DFT results

compound & case & theory & remark & result \\
\hline
adsorbate-free monoclinic ZrO2(001) surface & ordered monolayer of the amine C8H19N (R-NH2 → RNH2*, R = octyl), 3.73 molecules per nm², 1 per cell & r²SCAN+rVV10 on rev-vdW-DF2 geometries & not checked against measurements; the surface may rebuild to a lower form & grafting energy per molecule from the vapour onto the ungrafted surface (favourable when negative) -2.15 eV \\
bare Al(111) & ordered monolayer of the alcohol C4H10O (R-OH → RO* + ½ H2, R = butyl), 4.84 molecules per nm², 1 per cell & BEEF-vdW on rev-vdW-DF2 geometries & not checked against measurements; a thicker slab binds a little more weakly & grafting energy per molecule from the vapour onto the ungrafted surface (favourable when negative) -1.13 eV \\
bare RuAl(110) & ordered monolayer of the carboxylic acid C7HF5O2 (R-COOH → RCOO* + ½ H2, R = pentafluorophenyl), 3.99 molecules per nm², 2 per cell & optB88-vdW on rev-vdW-DF2 geometries & not checked against measurements; r2SCAN+rVV10's magnetism here may be an artefact & grafting energy per molecule from the vapour onto the ungrafted surface (favourable when negative) -2.12 eV \\
hydroxylated rutile SnO2(110), with 4.7 terminal OH and 4.7 bridging OH per nm² & ordered monolayer of the silanetriol C8H20O3Si (O-H* + R-Si(OH)3 → O-Si(OH)2R* + H2O, R = octyl), 3.11 molecules per nm², 2 per cell & rev-vdW-DF2 & not checked against measurements; sensitive to the slab's thickness; the silanes aren't cross-linked & grafting energy per molecule from the vapour onto the ungrafted surface (favourable when negative) -1.01 eV; ΔE_rxn per unit area (vs uncoated surface + gas, negative if exothermic) -3.1 eV/nm² \\
hydroxylated α-Al2O3(1-102) with 4.1 terminal and 4.1 bridging OH per nm² & ordered monolayer of the silanetriol C18H40O3Si (O-H* + R-Si(OH)3 → O-Si(OH)2R* + H2O, R = octadecyl), 4.11 molecules per nm², 1 per cell & rev-vdW-DF2 & not checked against measurements; the silanes aren't cross-linked & grafting energy per molecule from the vapour onto the ungrafted surface (favourable when negative) -3.14 eV; ΔE_rxn per unit area (vs uncoated surface + gas, negative if exothermic) -12.9 eV/nm² \\
pristine GaN(10-10) & ordered monolayer of the phosphonic acid C11H23O3P (R-PO(OH)2 → RPO3H* + H*, R = undec-10-enyl, H* on a surface anion), 4.06 molecules per nm², 2 per cell & optB88-vdW on rev-vdW-DF2 geometries & not checked against measurements; protons moved, so the layer isn't quite the equation's product & grafting energy per molecule from the vapour onto the ungrafted surface (favourable when negative) -5.60 eV \\
pristine NiAl(110) & ordered monolayer of the carboxylic acid C5H10O2 (R-COOH → RCOO* + ½ H2, R = butyl), 4.33 molecules per nm², 1 per cell & r²SCAN+rVV10 on rev-vdW-DF2 geometries & not checked against measurements & grafting energy per molecule from the vapour onto the ungrafted surface (favourable when negative) -1.76 eV; bare-surface work function Φ0 4.90 eV \\
bare CoSi2(111), ending in a Si-Co-Si trilayer & ordered monolayer of the thiol C12H26S (R-SH → RS* + ½ H2, R = dodecyl), 4.1 molecules per nm², 2 per cell & rev-vdW-DF2 & not checked against measurements & grafting energy per molecule from the vapour onto the ungrafted surface (favourable when negative) -2.28 eV; ΔE_rxn per unit area (vs uncoated surface + gas, negative if exothermic) -9.3 eV/nm²; bare-surface work function Φ0 5.32 eV \\